Computed values

Task: estimate the r2SCAN+rVV10 result for an adsorbed tungsten cluster of 2 atoms on clean MgO(100) (lowest form found, unreacted with the surface) (remark: this method missed its lab check).
Answer: binding energy per atom against isolated adatoms (positive if bound) 1.82 eV, energy to detach one atom as an isolated adatom 3.64 eV, energy per atom relative to the bulk metal 5.16 eV and binding energy per atom against free atoms (positive if bound) 3.20 eV

Q: What does DFT-PBEsol give for a cluster of 2 Al atoms on the clean β-Mo2N(001) surface (lowest form found, unreacted with the surface) (remark: the same calculation in r2SCAN+rVV10 missed its lab check)?
A: The binding energy per atom against isolated adatoms (positive if bound) is -0.01 eV, the energy to detach one atom as an isolated adatom is -0.01 eV, the energy per atom relative to the bulk metal is -0.34 eV and the binding energy per atom against free atoms (positive if bound) is 4.15 eV.

Q: What does r2SCAN+rVV10 give for a 6-atom Mo cluster on TiN(111) capped by 1 ML F occupying the N sites of the following layer (lowest form found, unreacted with the surface) (remark: this method missed its lab check; rests on an intact structure that is metastable against reacting with the surface; an idealized termination)?
A: The binding energy per atom against isolated adatoms (positive if bound) is 2.67 eV, the energy to detach one atom as an isolated adatom is 4.17 eV, the energy per atom relative to the bulk metal is 3.12 eV, the binding energy per atom against free atoms (positive if bound) is 2.87 eV and the energy to split into adsorbed clusters of 3 and 3 atoms is 6.29 eV.

Task: estimate the r2SCAN+rVV10 result for Ru5 cluster adsorbed on the bare WC(0001) surface with W termination (lowest form found, unreacted with the surface) (remark: this method missed its lab check).
Answer: binding energy per atom against isolated adatoms (positive if bound) 0.35 eV, energy per atom relative to the bulk metal 0.35 eV, binding energy per atom against free atoms (positive if bound) 6.32 eV and energy to split into adsorbed clusters of 3 and 2 atoms 0.82 eV

Q: What does RPBE give for an adsorbed cobalt cluster of 2 atoms on clean TaC(100) (lowest form found, unreacted with the surface) (remark: the same calculation in r2SCAN+rVV10 missed its lab check; its magnetic state differs between methods)?
A: The binding energy per atom against isolated adatoms (positive if bound) is 0.58 eV, the energy to detach one atom as an isolated adatom is 1.16 eV, the energy per atom relative to the bulk metal is 1.11 eV and the binding energy per atom against free atoms (positive if bound) is 3.24 eV.

Q: What does DFT-PBEsol give for a 6-atom Ag cluster on Ru(0001) (lowest form found, unreacted with the surface) (remark: the same calculation in r2SCAN+rVV10 missed its lab check)?
A: The binding energy per atom against isolated adatoms (positive if bound) is 0.19 eV, the energy to detach one atom as an isolated adatom is 0.30 eV, the energy per atom relative to the bulk metal is -0.06 eV, the binding energy per atom against free atoms (positive if bound) is 3.15 eV, the energy to split into adsorbed clusters of 4 and 2 atoms is 0.46 eV and the energy to split into adsorbed clusters of 3 and 3 atoms is 0.44 eV.

Q: What does DFT-PBEsol give for a 2-atom Ru cluster on Si(110), with one H on each top Si atom (lowest form found, including any reaction with the surface) (remark: the same calculation in r2SCAN+rVV10 missed its lab check; it reacts with the surface, and a lower structure may well be missing)?
A: The binding energy per atom against isolated adatoms (positive if bound) is 0.47 eV, the energy per atom relative to the bulk metal is 1.18 eV and the binding energy per atom against free atoms (positive if bound) is 6.58 eV.

Task: estimate the r2SCAN+rVV10 result for a supported Rh_4 cluster on bare α-MoO3(010) (lowest form found, unreacted with the surface) (remark: this method missed its lab check; an atom lies within the surface).
Answer: binding energy per atom against isolated adatoms (positive if bound) 0.38 eV, energy per atom relative to the bulk metal 1.92 eV, binding energy per atom against free atoms (positive if bound) 3.87 eV and energy to split into adsorbed clusters of 2 and 2 atoms 0.67 eV

Task: estimate the rev-vdW-DF2 result for Rh_5 on the (101) surface of α-cristobalite SiO2 bearing 4.9 F atoms per nm² (lowest form found, unreacted with the surface) (remark: the same calculation in r2SCAN+rVV10 missed its lab check; an atom lies within the surface; rests on an intact structure that is metastable against reacting with the surface).
Answer: binding energy per atom against isolated adatoms (positive if bound) 2.29 eV and energy to detach one atom as an isolated adatom 3.30 eV

Task: estimate the DFT-PBEsol result for Mo_6 cluster adsorbed on Ta(110) (lowest form found, unreacted with the surface) (remark: the same calculation in r2SCAN+rVV10 missed its lab check).
Answer: binding energy per atom against isolated adatoms (positive if bound) 0.65 eV, energy to detach one atom as an isolated adatom 1.00 eV, energy per atom relative to the bulk metal 0.64 eV, binding energy per atom against free atoms (positive if bound) 6.48 eV, energy to split into adsorbed clusters of 4 and 2 atoms 1.05 eV and energy to split into adsorbed clusters of 3 and 3 atoms 1.35 eV

Q: What does rev-vdW-DF2 give for an adsorbed manganese cluster of 3 atoms on clean GaN(10-10) (lowest form found, unreacted with the surface) (remark: the same calculation in r2SCAN+rVV10 missed its lab check)?
A: The binding energy per atom against isolated adatoms (positive if bound) is 0.18 eV, the energy to detach one atom as an isolated adatom is 0.15 eV and the binding energy per atom against free atoms (positive if bound) is 2.51 eV.

Q: What does r2SCAN+rVV10 give for a 3-atom Ag cluster on bare NiSi(010), in the setting Pnma, whose b is the shortest axis (lowest form found, including any reaction with the surface) (remark: this method missed its lab check; it reacts with the surface, and a lower structure may well be missing; the thin slab distorts; the surface is metastable, as it has a lower form)?
A: The binding energy per atom against isolated adatoms (positive if bound) is 0.06 eV, the energy per atom relative to the bulk metal is 0.00 eV and the binding energy per atom against free atoms (positive if bound) is 3.17 eV.

Q: What does rev-vdW-DF2 give for an adsorbed tungsten cluster of 2 atoms on clean InP(110) (lowest form found, including any reaction with the surface) (remark: the same calculation in r2SCAN+rVV10 missed its lab check; an atom lies within the surface; it reacts with the surface, and a lower structure may well be missing)?
A: The binding energy per atom against isolated adatoms (positive if bound) is 0.32 eV, the energy per atom relative to the bulk metal is 2.32 eV and the binding energy per atom against free atoms (positive if bound) is 6.42 eV.

Q: What does r2SCAN+rVV10 give for Zn_6 cluster adsorbed on W(110) (lowest form found, unreacted with the surface) (remark: this method missed its lab check; a larger cell may hold a lower, longer shape)?
A: The binding energy per atom against isolated adatoms (positive if bound) is 0.26 eV, the energy to detach one atom as an isolated adatom is 0.41 eV, the energy per atom relative to the bulk metal is -0.54 eV, the binding energy per atom against free atoms (positive if bound) is 2.22 eV, the energy to split into adsorbed clusters of 4 and 2 atoms is 0.59 eV and the energy to split into adsorbed clusters of 3 and 3 atoms is 0.68 eV.

Q: What does rev-vdW-DF2 give for a 5-atom W cluster on bare β-Si3N4(0001) (lowest form found, unreacted with the surface) (remark: the same calculation in r2SCAN+rVV10 missed its lab check; the surface is metastable, as it has a lower form; the flat form isn't level)?
A: The binding energy per atom against isolated adatoms (positive if bound) is 0.04 eV, the energy to detach one atom as an isolated adatom is -0.29 eV, the energy per atom relative to the bulk metal is 1.63 eV and the binding energy per atom against free atoms (positive if bound) is 7.10 eV.

Task: estimate the DFT-PBEsol result for Pt_5 cluster on hydroxylated α-Al2O3(0001) with 15.3 bridging OH groups per nm² (lowest form found, unreacted with the surface) (remark: the same calculation in r2SCAN+rVV10 missed its lab check).
Answer: binding energy per atom against isolated adatoms (positive if bound) 1.82 eV, energy to detach one atom as an isolated adatom 2.63 eV, energy per atom relative to the bulk metal 2.39 eV and energy to split into adsorbed clusters of 3 and 2 atoms 3.32 eV

Q: What does HSE06+D3(BJ)//r2SCAN+rVV10 give for a 2-atom Ag cluster on a free monolayer of MoS2, with one top S in 16 missing (lowest form found, unreacted with the surface) (remark: the same calculation in r2SCAN+rVV10 missed its lab check; each separated part has a vacancy of its own; a much lower form may have been missed; the flat form isn't level)?
A: The binding energy per atom against isolated adatoms (positive if bound) is -0.85 eV and the energy to detach one atom as an isolated adatom is -1.69 eV.

Task: estimate the rev-vdW-DF2 result for rhodium cluster (n = 3) on a monolayer WS2 support (lowest form found, unreacted with the surface) (remark: the same calculation in r2SCAN+rVV10 missed its lab check).
Answer: binding energy per atom against isolated adatoms (positive if bound) 0.56 eV, energy to detach one atom as an isolated adatom 0.95 eV, energy per atom relative to the bulk metal 2.56 eV and binding energy per atom against free atoms (positive if bound) 3.55 eV

Task: estimate the DFT-PBEsol result for a 4-atom Cu cluster on bare Si0.5Ge0.5(100), with buckled dimers (p(2×2)) (lowest form found, unreacted with the surface) (remark: the same calculation in r2SCAN+rVV10 missed its lab check).
Answer: binding energy per atom against isolated adatoms (positive if bound) 0.52 eV, energy per atom relative to the bulk metal 0.63 eV, binding energy per atom against free atoms (positive if bound) 3.45 eV and energy to split into adsorbed clusters of 2 and 2 atoms 0.58 eV

Q: What does r2SCAN+rVV10 give for an adsorbed tungsten cluster of 2 atoms on clean TiC(100) (lowest form found, unreacted with the surface) (remark: this method missed its lab check)?
A: The binding energy per atom against isolated adatoms (positive if bound) is 0.13 eV, the energy to detach one atom as an isolated adatom is 0.26 eV, the energy per atom relative to the bulk metal is 3.20 eV and the binding energy per atom against free atoms (positive if bound) is 5.15 eV.

Q: What does DFT-PBEsol give for Cu_5 on ML 1T-HfS2 (lowest form found, unreacted with the surface) (remark: the same calculation in r2SCAN+rVV10 missed its lab check)?
A: The binding energy per atom against isolated adatoms (positive if bound) is -0.37 eV, the energy to detach one atom as an isolated adatom is -0.23 eV, the energy per atom relative to the bulk metal is 1.16 eV, the binding energy per atom against free atoms (positive if bound) is 2.92 eV and the energy to split into adsorbed clusters of 3 and 2 atoms is 0.46 eV.

Task: estimate the DFT-PBEsol result for a 4-atom Au cluster on bare GaAs(110) (lowest form found, unreacted with the surface) (remark: the same calculation in r2SCAN+rVV10 missed its lab check; the flat form isn't level).
Answer: binding energy per atom against isolated adatoms (positive if bound) 0.56 eV, energy to detach one atom as an isolated adatom 0.39 eV, energy per atom relative to the bulk metal 0.67 eV, binding energy per atom against free atoms (positive if bound) 3.06 eV and energy to split into adsorbed clusters of 2 and 2 atoms 0.04 eV

Q: What does RPBE give for Sn_4 cluster adsorbed on Cu(100) (lowest form found, unreacted with the surface) (remark: the same calculation in r2SCAN+rVV10 missed its lab check)?
A: The binding energy per atom against isolated adatoms (positive if bound) is 0.15 eV, the energy to detach one atom as an isolated adatom is 0.26 eV, the binding energy per atom against free atoms (positive if bound) is 3.32 eV and the energy to split into adsorbed clusters of 2 and 2 atoms is 0.35 eV.

Task: estimate the r2SCAN+rVV10 result for Ti_6 cluster adsorbed on Ir(111) (lowest form found, unreacted with the surface) (remark: this method missed its lab check; a larger cell may hold a lower, longer shape).
Answer: binding energy per atom against isolated adatoms (positive if bound) -0.54 eV, energy to detach one atom as an isolated adatom -0.81 eV, energy per atom relative to the bulk metal -1.02 eV, binding energy per atom against free atoms (positive if bound) 5.89 eV, energy to split into adsorbed clusters of 4 and 2 atoms -1.13 eV and energy to split into adsorbed clusters of 3 and 3 atoms -1.35 eV